{"compound": "Ag2GeO3", "space_group": "Cmc21", "method": "SevenNet-l3i5 (machine-learned potential)", "lowest q = 0 optical phonon frequency ν_opt (minus sign if imaginary) [cm-1]": 30.80}
{"compound": "alpha′-Ag3In", "space_group": "Pm-3m, cubic", "system": "pressure: 10 GPa", "method": "DFT-PBEsol", "lowest q = 0 optical phonon frequency ν_opt (minus sign if imaginary) [cm-1]": 120.1}
{"compound": "cubic SrMgFeH6", "space_group": "F-43m, cubic", "method": "MACE-MPA-0+D3(BJ) (machine-learned potential)", "lowest q = 0 optical phonon frequency ν_opt (minus sign if imaginary) [cm-1]": 161.6}
{"compound": "HgZnSe2", "space_group": "P3m1", "system": "+2% uniaxial strain along [0001]", "method": "SevenNet-l3i5 (machine-learned potential)", "lowest q = 0 optical phonon frequency ν_opt (minus sign if imaginary) [cm-1]": 34.98}
{"compound": "tetragonal Hg4STe3", "space_group": "P-4m2, tetragonal", "method": "PET-MAD-S 1.6 (machine-learned potential)", "lowest q = 0 optical phonon frequency ν_opt (minus sign if imaginary) [cm-1]": 16.80}
{"compound": "orthorhombic HfTiSi2", "space_group": "Pmmm, orthorhombic", "method": "DFT-PBEsol", "lowest q = 0 optical phonon frequency ν_opt (minus sign if imaginary) [cm-1]": 76.06}
{"compound": "hexagonal KLiTe2", "space_group": "P63/mmc, hexagonal", "method": "DFT-r2SCAN", "lowest q = 0 optical phonon frequency ν_opt (minus sign if imaginary) [cm-1]": -40.65}
{"compound": "orthorhombic SnSiO4", "space_group": "Cmmm, orthorhombic", "method": "PBEsol+U", "lowest q = 0 optical phonon frequency ν_opt (minus sign if imaginary) [cm-1]": 109.2}
{"compound": "Ga2AlSb3", "space_group": "I-4m2", "method": "DFT-PBE", "lowest q = 0 optical phonon frequency ν_opt (minus sign if imaginary) [cm-1]": 52.98}
{"compound": "tetragonal Cr2Tl", "space_group": "I4/mmm, tetragonal", "system": "ε_[001] = +1.5%, uniaxial", "method": "DFT-PBE", "lowest q = 0 optical phonon frequency ν_opt (minus sign if imaginary) [cm-1]": 108.3}
{"compound": "tetragonal In2NSb", "space_group": "P-4m2, tetragonal", "method": "PET-MAD-S 1.6 (machine-learned potential)", "lowest q = 0 optical phonon frequency ν_opt (minus sign if imaginary) [cm-1]": 19.84}
{"compound": "GeS2", "space_group": "Pa-3", "method": "DFT-PBE", "lowest q = 0 optical phonon frequency ν_opt (minus sign if imaginary) [cm-1]": -41.15}
{"compound": "orthorhombic MgPbS2", "space_group": "Pmmn, orthorhombic", "system": "ε_[100] = -1%, uniaxial", "method": "DFT-PBEsol", "lowest q = 0 optical phonon frequency ν_opt (minus sign if imaginary) [cm-1]": -78.88, "direction-averaged optical dielectric constant": 9.620, "directionally averaged long-wavelength refractive index": 3.102}
{"compound": "molybdenum disulfide", "system": "free-standing 2D crystal, uniaxial strain of -1.5% parallel to the shortest primitive vector", "method": "DFT-PBE", "lowest q = 0 optical phonon frequency ν_opt (minus sign if imaginary) [cm-1]": 276.2}
{"compound": "indium nitride", "system": "(0001)-plane biaxial strain: +3%", "method": "PW91", "lowest q = 0 optical phonon frequency ν_opt (minus sign if imaginary) [cm-1]": 87.91}
{"compound": "BiRuO3", "space_group": "R3c", "method": "PET-OMat-S (machine-learned potential)", "lowest q = 0 optical phonon frequency ν_opt (minus sign if imaginary) [cm-1]": 80.70}
{"compound": "trigonal CsInI2", "space_group": "P-3m1, trigonal", "method": "DFT-PBE", "lowest q = 0 optical phonon frequency ν_opt (minus sign if imaginary) [cm-1]": 25.32, "direction-averaged optical dielectric constant": 3.917, "directionally averaged long-wavelength refractive index": 1.979}
{"compound": "tetragonal PNbS4", "space_group": "I-4, tetragonal", "system": "(001) biaxial strain, ε∥ = +2%, ε⊥ = 0", "method": "DFT-PBEsol", "lowest q = 0 optical phonon frequency ν_opt (minus sign if imaginary) [cm-1]": 95.04}
{"compound": "Ag2PbAsI", "space_group": "P3m1", "method": "PBE+D3", "lowest q = 0 optical phonon frequency ν_opt (minus sign if imaginary) [cm-1]": 19.99}
{"compound": "orthorhombic Nb2Al2CN3", "space_group": "Cmmm, orthorhombic", "method": "PET-MAD-S 1.6 (machine-learned potential)", "lowest q = 0 optical phonon frequency ν_opt (minus sign if imaginary) [cm-1]": -50.04}
{"compound": "CoNi3SiPb3", "space_group": "Pm", "method": "MACE-MPA-0 (machine-learned potential)", "remark": "doubtful: it relaxed to a cell whose proportions differ from the given one's by over 8%", "lowest q = 0 optical phonon frequency ν_opt (minus sign if imaginary) [cm-1]": 43.99}
{"compound": "CuAu-ordered CuInTe2", "space_group": "P-4m2", "method": "PET-OMat-S (machine-learned potential)", "lowest q = 0 optical phonon frequency ν_opt (minus sign if imaginary) [cm-1]": 43.79}
{"compound": "Cs2PdC2", "space_group": "P-3m1", "system": "at 1 GPa", "method": "DFT-PBE", "lowest q = 0 optical phonon frequency ν_opt (minus sign if imaginary) [cm-1]": 27.34}
{"compound": "wurtzite cadmium sulfide", "space_group": "P63mc, hexagonal", "system": "[0001]–[1-100] shear strain: +6.75%", "method": "PBE+D3", "lowest q = 0 optical phonon frequency ν_opt (minus sign if imaginary) [cm-1]": 38.92}